When Ba2RhPd (R3m) (+1.5% uniaxial strain along [1-100]) is calculated with DFT-r2SCAN, the density of states within about 0.2 eV of the Fermi energy is 0.549 states/eV per atom, the avg. Fermi velocity vF is 3.046 10⁵ m/s, the energy relative to the unstrained structure is 1.230 meV atom⁻¹ and the longitudinal stress in uniaxial tension (+) or compression (−) is 0.679 GPa.

We ran DFT-r2SCAN on PtIn4 (Pm-3m) and found that its density of states within about 0.2 eV of the Fermi energy is 0.525 states/eV per atom, its orientationally averaged unscreened plasma frequency is 5.837 eV and its product of resistivity and electron mean free path, averaged over directions is 12.61 10⁻¹⁶ Ω m².

When iron thiochromite (FeCr2S4) (C2/m) (at a pressure of 12 GPa) is calculated with AM05, the density of states within about 0.2 eV of the Fermi energy is 0.607 states/eV per atom.

When WGe2 (I4/mmm) is calculated with DFT-HSE06, the density of states within about 0.2 eV of the Fermi energy is 0.106 states/eV per atom.

When AlNTi2 MAX phase (ε = +2% along [1-100], all other strain components zero) is calculated with DFT-HSE06, the density of states within about 0.2 eV of the Fermi energy is 0.360 states/eV per atom, the energy relative to the unstrained structure is 5.537 meV atom⁻¹ and the longitudinal stress in uniaxial tension (+) or compression (−) is 6.726 GPa.

When YRuP (P-62m) is calculated with r²SCAN+SOC, the density of states within about 0.2 eV of the Fermi energy is 0.274 states/eV per atom.

When GaTi3 (Pmmn) is calculated with SCAN+rVV10, the density of states within about 0.2 eV of the Fermi energy is 0.782 states/eV per atom.

When Rh3Sb (Pm-3m) is calculated with SCAN, the density of states within about 0.2 eV of the Fermi energy is 0.429 states/eV per atom and the avg. Fermi velocity vF is 3.861 10⁵ m/s.